Simulation summary

Au₅Ga₂V (#26) | r²SCAN | modulus of rigidity: 18 GPa | E-modulus: 51 GPa